Computed values

compound	space group	system	theory	remark	result
amorphous In-Ga-O with In:Ga = 2:1	-	O atom (bonded to 3 In at 2.08 to 2.10 Å), defect-free, quenched sample 1	r2SCAN	such values missed their lab check; a learned potential made the glass	¹⁷O QCC (C_Q) 5.03 MHz; electric-field-gradient (EFG) asymmetry η 0.23
wurtzite CoO(0001) with 5.7 bridging OH per nm² (a model of cobalt's native oxide) versus amorphous SiO2 with 4.1 OH per nm²	-	initial uptake of tricarbonyl(trimethylenemethane)ruthenium after the inhibitor acetic acid (100 Pa; a layer with a one-molecule gap in each cell wherever it stays), precursor at 10 Pa	transition-state theory on rev-vdW-DF2//r²SCAN+rVV10 (no better than guessing on published processes)	this method missed its lab check on sticking probabilities; first steps on ideal surfaces, not a film's selectivity; one patch of a glass that a learned potential made; the limits are for a further step that takes 1 s or no time; the reference surface relaxed to a lower form; the slab has a lower form; this approach missed its lab check on selectivity; this method nearly closes the oxide's gap; uptake on oxidised Co may be too high	lower limit of log10 of the uptake rate on oxidised Co over that on SiO2 at 150 °C -2.9; upper limit of the base-10 logarithm of the uptake rate on oxidised cobalt relative to SiO2 at 150 °C -1.4
Y-substituted In2O3 (Ia-3, 3.12% of In atoms replaced, dopant density 9.5×10²⁰ cm⁻³)	-	periodic array of neutral dopants, site beside 6 O, at the undoped r2SCAN lattice, site symmetry 2, no spin-orbit coupling	HSE06 on r²SCAN geometries	not checked against measurements; another form is close in energy, and other methods may prefer it	ΔEV on doping (host-core aligned) -0.014 eV; VBM spectral weight 97 %; Y contribution to the valence band maximum 0.2 %; energy shift of the bottom of the conduction band on doping, with the cores of the host atoms lined up 0.097 eV; retained spectral weight at the conduction band minimum (CBM) 97 %; Y contribution to the conduction band minimum 0.7 %
gaseous MnCl3⁺	-	sextet, rearranged, cation of: manganese trichloride	ωB97X-D3(BJ)	-	shortest d(Mn–Cl) 2.115 angstrom
surface reaction CCHCHCHC(C)CHC* + O* ⟶ CCHC(C)CHCCHC* + OH* on the Ru(10-11) slab	-	-	harmonic transition-state theory on optB88-vdW//rev-vdW-DF2	the same calculation in rev-vdW-DF2 missed its lab check on barriers	log10 of the site-normalized forward rate constant in s⁻¹ at unit coverages, 200 °C -0.8; log10 of the site-normalized forward rate constant in s⁻¹ at unit coverages, 300 °C 1.7; log10 of the site-normalized forward rate constant in s⁻¹ at unit coverages, 400 °C 3.4; log10 of the reverse rate constant in s⁻¹ at 300 °C, per site at unit coverages 3.1
reduced-density amorphous InGaZnO4 (ρ = 5.24 g cm⁻³)	-	In atom (bonded to 6 O; 2.87 Å from the defect) at interstitial H (charge +1; as a hydroxyl; nearest metals Ga at 2.5 Å, Zn at 2.7 Å, In at 2.9 Å, Ga at 3.0 Å and In at 3.0 Å)	LAK on r²SCAN geometries	such values missed their lab check, which had only other elements; a learned potential made the glass	C_Q(¹¹⁵In) -205 MHz
the gas-phase dissociation GeHF2 → GeF2 + H	-	-	r²SCAN-D4//ωB97X-D3(BJ)	not checked against measurements	BDE(0 K) 1.15 eV
amorphous MoO3 with an OH density of 4.1 nm⁻², as a model of native Mo oxide	-	MoCl5 adsorbed on a full inhibitor layer of 3-hexyne (bound by hexyne + H* → C6H11*; 2.7 per nm²), 1.46 nm² cell, gas at 10 Pa	transition-state theory on HSE06-D3(BJ)//r²SCAN+rVV10	not checked against measurements; one patch of a glass that a learned potential made; with estimated vibrations	log10 of the equilibrium site occupancy (fraction of sites) by the intact molecule at 400 °C, neglecting reactions -9.8
the aqueous cleavage of the Si-N bond of Si(NH2)3-NHSiH3 (a cluster model of silicon nitride) by water (helped by HF)	-	3 further explicit waters, etchant at 1 mol/L, associative path	PBE0-D3(BJ)/SMD//B3LYP-D4	this method missed its lab check	reactant-complex free energy at 25 °C, referenced to the free reactants -9.8 kJ/mol; ΔG‡(TS1) vs. separated reactants (Si–O formation, 25 °C) 25.7 kJ/mol; free energy of intermediate 1 (adduct) at 25 °C with respect to the separated reactants 19.3 kJ/mol; Gibbs energy ΔG of the 2nd intermediate (addition complex) relative to the infinitely separated reactants at 25 °C -6.9 kJ/mol; Gibbs free energy change at 25 °C from the isolated reactants to the third transition state (transfer of hydrogen) 8.7 kJ/mol; Gibbs energy of the third reaction intermediate (adduct) minus the summed Gibbs energies of the individual reactants at 25 °C -25.2 kJ/mol
(101) face of alpha-cristobalite SiO2 carrying 4.9 hydroxyls per square nanometre as single silanols	-	C atom (in C9H27N3Sn; bonded to 3 H and C; one of 2 alike) of reacted Sn(iPr)(NMe2)3 (turned into C9H27N3Sn (with H2 from the slab, on O)), coverage 0.61 per nm²	PBEsol ΔSCF on r²SCAN+rVV10 geometries	not checked against measurements; other products may be lower	core-level C 1s binding-energy shift (relative to C bonded to 3 H and C in gaseous Sn(iPr)(NMe2)3) -0.06 eV
Al3Zr	I4/mmm	randomly placed Al vacancies, D023 structure, 12.0 per 100 lattice sites, or 16% of the Al sites	LDA on PBEsol geometries	a cell changed shape, which a film might not allow; not fully relaxed	g(EF), electronic density of states per atom at the Fermi level 0.49 states/(eV atom)
Ba-doped Sr3Ti2O7 (Ruddlesden-Popper phase, 4 Sr replaced per 2 formula units)	-	lowest arrangement found, stress-free, space group Fmm2, the ideal Ruddlesden-Popper cell's axes a ≤ b	PBEsol	not checked against measurements	unit cell parameter a 3.950 angstrom; lattice parameter b 3.950 angstrom; lattice parameter c 20.978 angstrom; V/f.u. 163.68 Å^3; average bond angle at anions shared by neighboring octahedra 175.9 degrees; maximum deviation of the cell angles from 90° 0.1 degrees
non-crystalline In–Ga–Zn oxide with [In]:[Ga]:[Zn] = 2:1:3	-	In atom (bonded to 6 O; 3.55 Å from the defect) at an O vacancy (charge 0; the missing O was bonded to 1 In and 2 Zn; nearest metals In at 1.2 Å, Zn at 2.3 Å, Zn at 2.4 Å, In at 3.0 Å and Zn at 3.1 Å)	r2SCAN	such values missed their lab check, which had only other elements; a learned potential made the glass; includes a lasting rearrangement of the glass	C_Q(¹¹⁵In) -130 MHz; electric-field-gradient (EFG) asymmetry η 0.47
P in place of one Ti atom 1.8 Å below the Si-terminated C54-TiSi2(111) surface	-	axes a < b < c, P relaxes off the site	rev-vdW-DF2	the clean surface is partly reconstructed; metastable, as the impurity lies lower away from the site	Δz of P from the topmost clean-surface atoms (positive outward) -0.33 angstrom; shift of P from its lattice site 1.76 angstrom; P–Si NN distance 2.21 angstrom; P–Ti NN distance 2.46 angstrom; AIM atomic charge q_P -0.98 e; maximum relaxation distance of any host atom 0.91 angstrom
alpha-GaN	-	Ga-on-N antisite, charge 0, spin 1, about C3v symmetry, nucleus: Ga with 4 N at 1.95 to 1.96 Å, 3.73 Å from the atom with the most spin, mean of 3 alike	HSE06	the isotropic part lacks core polarization	isotropic hyperfine parameter a(⁶⁹Ga) -10.2 MHz; ⁶⁹Ga anisotropic hyperfine parameter b (A∥ = a + 2b) 0.24 MHz
AlP (aluminum phosphide)	F-43m	S_P at the (111) intrinsic stacking fault, charge +1	r²SCAN (VASP)	not checked against measurements; uncertain by about 0.005 eV from the potential step across the fault	dopant segregation energy at the site closest to the fault plane, taken from the side of the polar fault with the lower dopant energy, negative values meaning segregation is favored 0.043 eV; dopant segregation energy at the most favorable site near the fault, taken from the side of the polar fault with the lower dopant energy, negative values meaning segregation is favored 0.001 eV
hexagonal La2O3	P-3m1	substitutional Mn impurity at the La site, net spin 2 μB at charge +4 and 1 μB at charge +3	HSE06	the spin is unsure; may be a broken-symmetry spin state; the carrier changes its orbital on the way; the host also self-traps holes; such barriers missed their lab check, and real ones can be far lower	classical hole capture barrier at charge +3 from the configuration coordinate diagram 0.11 eV; Marcus barrier for hole capture in charge state +3 0.11 eV
bond cleavage in Ti(CH2)(CH3)* to yield Ti(CH3)* and CH2* on the Si-terminated TiSi(210) slab (bulk cell with b < c < a)	-	-	rev-vdW-DF2	this method missed its lab check	forward activation barrier from the adsorbed reactant 0.80 eV
the gas-phase dissociative ionization e⁻ + WH2F4 → WH2F3 + F⁺ + 2 e⁻	-	-	r²SCAN-D4//ωB97X-D3(BJ)	not checked against measurements	thermochemical threshold at 0 K 22.65 eV
fluorinated (10-10) facet of wurtzite-phase ZnO carrying 11.9 F per square nanometre	-	reaction Zn* + F* + C2H6(g) → Zn(C2H5)* + HF(g) at a top Zn atom (originally bonded to 4 F and 1 O), 1.34 nm² cell	rev-vdW-DF2//r²SCAN+rVV10	not checked against measurements; the surface is metastable, as it has a lower form	reaction energy of ligand uptake 1.46 eV
3C-SiC	-	substitutional Rh impurity at the Si site, charge +1, no free-carrier scattering, 1e20 defects/cm³	HSE06 (partly with r²SCAN force constants) + T-matrix and Boltzmann transport	the same calculation in r2SCAN missed its lab check on dopants that give free carriers; the defect's scattering is probably a little low; from a small supercell, whose images affect the defect strongly	avg. phonon-defect scattering rate (ΔIFC only, f = 2 THz) 0.037 ns⁻¹; avg. phonon-defect scattering rate (ΔIFC only, f = 3 THz) 0.21 ns⁻¹; avg. phonon-defect scattering rate (ΔIFC only, f = 4 THz) 0.77 ns⁻¹; avg. phonon-defect scattering rate (ΔIFC only, f = 6 THz) 7.8 ns⁻¹; avg. phonon-defect scattering rate (ΔIFC only, f = 8 THz) 110 ns⁻¹; avg. phonon-defect scattering rate (ΔIFC only, f = 12 THz) 49 ns⁻¹
bare Al(111)	-	O atom (bonded to 3 Al of the surface) of adsorbed atomic O, coverage 0.91 per nm²	r²SCAN on r²SCAN+rVV10 geometries	-	ground-state q_Bader(O) -1.77 e; final-state Bader charge of O, including the core-hole charge -1.08 e; ΔN_Bader of the adsorbate (core-hole state minus ground state, overestimates charge transfer) 0.31
P42/nmc tetragonal Hf0.5Zr0.5O2, La on 6.25% of cation sites, compensating O vacancies on 1.56% of O sites	-	stress-free, one quasi-random Hf15Zr15La2O63 cell	HSE06	not checked against measurements; the tetragonal cell is distorted, and is tetragonal only on average	shortest lattice parameter of the pseudocubic cell 5.123 angstrom; intermediate pseudocubic lattice parameter 5.123 angstrom; largest pseudocubic lattice parameter 5.209 angstrom
OH-terminated amorphous Al2O3 (7.2 OH nm⁻²)	-	tricarbonyl(trimethylenemethane)ruthenium adsorbed on a full inhibitor layer of acetic acid (bound by AcOH + OH* → C2H3O2* + H2O; 5.4 per nm²), less one molecule per cell,, 1.11 nm² cell, gas at 10 Pa	transition-state theory on HSE06-D3(BJ)//r²SCAN+rVV10	not checked against measurements; one patch of a glass that a learned potential made; the reference layer relaxed to a lower form; the slab has a lower form; with estimated vibrations	log10 of the equilibrium site occupancy (fraction of sites) by the intact molecule at 250 °C, neglecting reactions -8.6